Computed values

According to DFT-r2SCAN, strontium hafnate (R$\bar{3}$) (+1% biaxial strain in the (0001) plane) has a lattice constant a of 5.704 Å, a lattice constant c of 15.93 Å, a density of 6.973 g/cm³, a mean distance to the nearest neighbour of 2.141 Å, a shortest distance from O to its first shell of neighbours of 2.060 Å and a longest distance from O to its first shell of neighbours of 2.165 Å. In experiments on unstrained SrHfO3 (perovskite), the density is 7.74 g/cm³ (from unit-cell volume).
At the mBJ level, TaGaBa$_{2}$O$_{6}$ (Fm$\bar{3}$m) shows an electron effective mass of 1.38 m_e.
According to DFT-HSE06, ordered InAs$_{0.4}$Sb$_{0.6}$ (Imm2) (-4.5% biaxial strain in the (001) plane) has a calculated band gap of 0.00 eV. Experimentally, unstrained InAs0.4Sb0.6 (alloy, F-43m) has an optical gap of 0.1 eV (298 K, approximate composition of gap minimum; may be raised by Moss-Burstein shift, optical absorption).
According to DFT-PBEsol, InTi$_{4}$C$_{2}$As (P$\bar{6}$m2) has a bulk modulus of 155 GPa.